DFT results

With PET-OMat-S (machine-learned potential), we obtain for L10 FeNi (-1.2% uniaxial deformation along [001]) an energy relative to the unstrained cell of 0.800 meV/atom and a uniaxial stress, positive in tension of -1.904 GPa.
Calculations on In2Ti2O7 (indium titanium oxide) (C2/m) ((001) plane strained biaxially by +2%) with r²SCAN yield an energy relative to the unstrained cell of 6.663 meV/atom and a mean in-plane stress, positive in tension of 4.019 GPa.